Task: estimate the PBEsol on r2SCAN geometries result for the recoil ejection of AlCl from the surface of clean Al(111) surface after addition of 4.8 Cl/nm² (kick along the outward normal to the group fragment of 1 Al and 1 Cl as a whole, which has 3 Al-Cl bonds to the surface and whose Al lies 2.08 Å below the highest atom, 0.83 nm² cell at 0 K) (remark: the same calculation in r2SCAN missed its lab check on differences between elements' cohesive energies).
Answer: frozen-atom removal energy (to take neutral fragment of 1 Al and 1 Cl far away with every atom frozen) 5.52 eV

Task: estimate the r2SCAN result for the recoil ejection of H from the surface of (110) face of silicon with one hydrogen atom bonded to each outermost atom (PKA: outermost H, H-Si bonds to the surface: 1, polar angle 50° from the outward normal, random unblocked azimuth, 1.25 nm² cell, 0 K) (remark: this method missed its lab check on differences between elements' cohesive energies).
Answer: frozen-atom removal energy (to take neutral H far away with every atom frozen) 3.49 eV

Q: What does r2SCAN give for the recoil ejection of Ga from the surface of GaN(0001) at an F coverage of 3/4 relative to the outermost Ga atoms (Ga pushed directly away from the surface along its normal, 3 Ga-N and 2 Ga-F bonds holding it, 1.78 Å beneath the uppermost atom, 1.05 nm² cell at 0 K) (remark: not checked against measurements)?
A: The frozen-atom removal energy (to take neutral Ga far away with every atom frozen) is 10.54 eV.

Task: estimate the RPBE on r2SCAN geometries result for the recoil ejection of HfF from the surface of hydroxylated monoclinic HfO2(-111), with 2.3 terminal OH and 2.3 bridging OH per nm², then modified (OH replaced by F: 3.1 per nm²) (kick along the outward normal to the group HfF as a whole, which has 5 Hf-O and 1 Hf-F bonds to the surface and whose Hf lies 1.85 Å below the highest atom, 1.31 nm² cell at 0 K) (remark: not checked against measurements).
Answer: frozen-atom removal energy (to take neutral HfF far away with every atom frozen) 18.09 eV